First-principles data

We ran r2SCAN on the (100) surface plane of GaGeMn (P4/nmm, #129) (GaGeMn termination above GaGeMn) and found that its work function is 4.21 eV.
We ran r2SCAN on the (101) surface plane of Ga2InZn2 (I4/mmm, #139) (In termination above Ga) and found that its work function is 4.23 eV.
When the (001) surface plane of ordered TiGe0.5Si0.5 (Amm2, #38) (Ge termination above Ti) is calculated with r2SCAN, the work function is 4.59 eV.
When the (100) surface plane of FePS (P21/c, #14) (S termination above Fe) is calculated with r2SCAN, the work function is 5.09 eV.